We ran r²SCAN+rVV10 on Ac₂SeTeF₂ [P3̄m1, #164] and found that its hole mass (harmonic mean over directions) is 0.530 m_e.
We ran rSCAN on C₆H₃I₂NO₃ [P1̄, #2] and found that its hole mass (harmonic mean over directions) is 1.426 m_e.
We ran r2SCAN on Cd₄SSe₃ [Pmm2, #25] and found that its hole mass (harmonic mean over directions) is 0.280 m_e, its shear modulus (Hill average) is 15.69 GPa, its Young's modulus (Hill average) is 42.89 GPa, its Poisson's ratio (Hill average) is 0.367 and its longitudinal speed of sound in a polycrystal is 3.736 km/s.
We ran PBEsol on ZnCd₂Mg₃Se₆ [P4̄m2, #115] and found that its hole mass (harmonic mean over directions) is 0.345 m_e.
When In₃KI₄ [Cmmm, #65] is calculated with r2SCAN (remark: doubtful), the hole mass (harmonic mean over directions) is 0.269 m_e.
When Na2ZnBr4 [Cmmm] (+2% biaxial strain in the (001) plane) is calculated with r2SCAN (remark: doubtful), the hole mass (harmonic mean over directions) is 1.174 m_e.
When CuSc2AlO5 [P3m1] is calculated with r²SCAN+rVV10 (remark: doubtful), the hole mass (harmonic mean over directions) is 3.665 m_e.
We ran rVV10 on Mn2GeBr6 [C2/m] (remark: doubtful) and found that its hole mass (harmonic mean over directions) is 3.741 m_e.
When GeSi₁₃ [Cm, #8] (+0.8% uniaxial strain parallel to [010]) is calculated with PBEsol, the hole mass (harmonic mean over directions) is 0.211 m_e, the energy relative to the unstrained cell is 0.616 meV/atom and the uniaxial stress, positive in tension is 1.225 GPa.
We ran WC on zinc telluride (ZnTe) [P6₄22, #181] ((112̄0) biaxial strain, ε = -2.4%) and found that its hole mass (harmonic mean over directions) is 0.113 m_e, its energy relative to the unstrained cell is 9.502 meV/atom and its mean in-plane stress, positive in tension is -2.452 GPa. Experiment gives unstrained ZnTe (zincblende, F-43m) a hole mass of 0.6 m_e.
When AlK₃P₂ [C2/c, #15] is calculated with SCAN (remark: doubtful), the hole mass (harmonic mean over directions) is 1.981 m_e.
When Sn4SiS4Se6 [P3m1] is calculated with r²SCAN+D3(BJ), the hole mass (harmonic mean over directions) is 0.587 m_e.
We ran LDA on GeClBr [C2/m] and found that its hole mass (harmonic mean over directions) is 1.690 m_e.
When Mg₃SSe₂ [Immm, #71] is calculated with TPSS (remark: doubtful), the hole mass (harmonic mean over directions) is 0.746 m_e.
When arsenious oxide (As₂O₃) [P4̄2₁c, #114] is calculated with MS2 (remark: doubtful), the hole mass (harmonic mean over directions) is 2.306 m_e.
When C26H10F4S4 [P21/c] (at 1.5 GPa) is calculated with r²SCAN+D3(BJ) (remark: doubtful: the k-points may have missed a band edge, or a crossing of bands), the hole mass (harmonic mean over directions) is 4.234 m_e.
When C₆H₄INO₂ [P1̄, #2] (at 1.5 GPa) is calculated with r²SCAN+D3(BJ)-ATM, the hole mass (harmonic mean over directions) is 1.409 m_e.
We ran r²SCAN+rVV10 on 2H-tungsten(IV) telluride (remark: doubtful) and found that its hole mass (harmonic mean over directions) is 0.466 m_e.
We ran PBEsol on magnesium tetraboride (MgB₄) [Pnma, #62] ((100) biaxial strain, ε = -1.2%) and found that its hole mass (harmonic mean over directions) is 0.223 m_e, its energy relative to the unstrained cell is 2.946 meV/atom and its mean in-plane stress, positive in tension is -4.408 GPa.
We ran rev-vdW-DF2 on TiP₂O₆F₂ [P3̄m1, #164] (remark: doubtful) and found that its hole mass (harmonic mean over directions) is 1.962 m_e.
We ran MGGAC on Hf3Si5C8 [P3m1] and found that its hole mass (harmonic mean over directions) is 1.106 m_e.
We ran PBEsol on La₄SeS₃O₄ [Cm, #8] (at 2 GPa) (remark: doubtful) and found that its hole mass (harmonic mean over directions) is 0.817 m_e.
We ran rVV10 on C₁₆H₁₆N₂Se₄ [P1̄, #2] (cell parameters taken from C₁₆H₁₆N₂S₄) (remark: doubtful) and found that its hole mass (harmonic mean over directions) is 4.665 m_e.
When Ba₂SbBr [R3̄m, #166] is calculated with r2SCAN (remark: doubtful), the hole mass (harmonic mean over directions) is 0.718 m_e.
We ran LDA on CsNaTa2O6 [Amm2] (remark: doubtful) and found that its hole mass (harmonic mean over directions) is 1.703 m_e.
When PbCd₅S₃Se₃ [P3m1, #156] is calculated with rev-vdW-DF2, the hole mass (harmonic mean over directions) is 0.394 m_e.
When AuLiH₂S₂ [Pm, #6] (at 12 GPa) is calculated with PBEsol, the hole mass (harmonic mean over directions) is 0.302 m_e.
We ran SCAN on TaRb₃S₄ [I4̄3m, #217] (cell parameters taken from Rb₃TaSe₄) and found that its hole mass (harmonic mean over directions) is 1.815 m_e.
When Ga4AlPN6 [R3] is calculated with PBEsol, the hole mass (harmonic mean over directions) is 1.127 m_e, the shear modulus (Hill average) is 55.74 GPa, the Young's modulus (Hill average) is 150.9 GPa, the elastic constant C11 is 291.2 GPa and the elastic constant C12 is 121.8 GPa.
When ZnHgCd₄Se₆ [P3m1, #156] is calculated with PBEsol (remark: doubtful: the gap is so narrow that the bands may be inverted), the hole mass (harmonic mean over directions) is 0.111 m_e.
When C₆H₆N₂O₂ [Pna2₁, #33] (at 4 GPa) is calculated with r²SCAN+D3(BJ)-ATM (remark: doubtful: the cell isn't fully relaxed), the hole mass (harmonic mean over directions) is 4.569 m_e.
When TiSOCl₆ [P1̄, #2] ((001) biaxial strain, ε = -3%) is calculated with r²SCAN+D3(BJ) (remark: doubtful), the hole mass (harmonic mean over directions) is 2.400 m_e.